Crystal, Space group, Theory, Average electron effective mass [m_0]
AgPdIrF6, P4_2nm, r2SCAN meta-GGA, 20.00
NaBiVCl6, P-31c, r2SCAN+U+rVV10, 3.50
SnON, C2/m, r2SCAN+rVV10, 0.80
cubic double perovskite Sr2CrNbO6, -, r2SCAN+U, 0.69
K3La2CeTe6, C2/m, r2SCAN+rVV10, 18.00
α-CsSO2F, Pnma, r2SCAN meta-GGA, 4.80
KNpF4, Cmmm, r2SCAN meta-GGA, 13.00
Rb2Cr2UTe6, C2/m, r2SCAN+rVV10, 1.20